Computed values

Within GAM, Cu₂Pt₂Zr₃Hf₅ [Cm] (remark: doubtful: it includes the strain energy of another functional's geometry) is found to have a mixing energy relative to Hf₄PtCu and Zr₄PtCu in the Cmmm structure of 1.588 meV/atom.